Calculated properties

[r2SCAN+rVV10] BiOF in Pnma, at 300 K: ω at 50% κph accumulation = 56 cm-1, ω at 90% κph accumulation = 335 cm-1
[r2SCAN+rVV10] tetragonal BiOBr in P4/nmm, at 300 K: ω at 50% κph accumulation = 49 cm-1, ω at 90% κph accumulation = 269 cm-1
[r2SCAN] BeGeAsP in Cc, at 600 K: ω at 50% κph accumulation = 68 cm-1, ω at 90% κph accumulation = 132 cm-1
[r2SCAN] NaAlP₂S₆ in Fdd2, no. 43, T = 600 K: ω at 50% κph accumulation = 41 cm-1, ω at 90% κph accumulation = 97 cm-1